* W2V2S5Se3 (P3m1), Al substituting for W (site 2 of 2), 1 in 6: PBEsol+DMFT maximum dynamically screened moment of a d shell in the paramagnetic state 0.600 Bohr magnetons, maximum instantaneous local moment of a d shell 1.868 Bohr magnetons
* rock salt ClK, neutral K monovacancy (VK), supercell of 32 atoms: DFT (LDA) (remark: doubtful: the moment doesn't fit the electron count, so bands are partly filled on this k-mesh) net spin magnetisation per cell 0.855 Bohr magnetons, largest atomic spin magnetic moment 0.113 Bohr magnetons
* hexagonal Hf6HgPb2 (P-62m): PET-OMAD-S (machine-learned potential) (remark: doubtful: it relaxed to a cell whose proportions differ from the given one's by over 8%) G_Hill 31.22 GPa, Young's modulus (Voigt–Reuss–Hill average) 85.62 GPa, second-order elastic constant C11 166.8 GPa, second-order elastic constant C12 87.22 GPa, second-order elastic constant C13 107.3 GPa, second-order elastic constant C33 105.7 GPa
* Mg2MnIBr5 (Cm): evGW0@r2SCAN theoretical VBM–CBM gap 5.56 eV
* cotunnite-type CaH2, neutral Ca monovacancy (VCa), 24-atom simulation cell, Ca-rich chemical potentials: DFT-r2SCAN formation energy E_f 4.10 eV
* tetragonal Ag2Al4Ni(100) surface (I4mm), 5.7 Å thick film: DFT-PBEsol (remark: doubtful: the cells may differ in a second way, such as a distortion that only some of them made, so their differences needn't come from the stated change) work function 4.31 eV
* Sr4ScTi3O12 (Im-3m), neutral Sr-on-Ti antisite, 40-atom cell: optPBE-vdW density of states within about 0.4 eV of the Fermi energy 0.488 states/eV per atom
* triclinic Pb4S2SeTe (P-1), neutral interstitial Li atom (Li_{i}), 32-atom cell, chemical potentials of the pure elements: LAK (remark: doubtful: it includes the strain energy of another functional's geometry) formation energy E_f 0.21 eV
* PtCoO2 (R-3m), Na substituting for Co, 1 in 7: DFT-r2SCAN (remark: doubtful) density of states within about 0.4 eV of the Fermi energy 0.417 states/eV per atom
* hexagonal Br3CsNi (P63/mmc), neutral interstitial H atom (H_{i}), supercell of 30 atoms: GAM net spin magnetisation per cell 11 Bohr magnetons, largest atomic spin magnetic moment 1.327 Bohr magnetons
* B2PSb (R3m), (11-20) surface, 3.5 Å film: DFT-HSE06 (remark: doubtful: it includes the strain energy of another functional's geometry) surface formation energy 0.89 J/m2
* tetragonal AsB3N2(100) surface (I-4m2), 7.1 Å thick film: LAK (remark: doubtful) work function 3.90 eV